Simulation summary

Formula, Symmetry, System, Functional, Result
MgCoCrS4, Imma, -, DFT-HSE06, calculated widest band gap in the vicinity of the Fermi level 1.798 eV; calculated energy gap between occupied and unoccupied states 1.798 eV; largest single-site spin moment (m_max) 3.024 μ_B
ScGa, No. 63, "(100) surface plane, 11.9 Å thick", DFT-r2SCAN, workfunction 3.71 eV